Computed values

With r²SCAN, we obtain for scotlandite (PbSO$_{3}$) a ΔH$_{f}$ of -1.45 eV per atom. When PbSO3 (phase not stated) is measured, the formation enthalpy is -669.9 kJ/mol (298 K).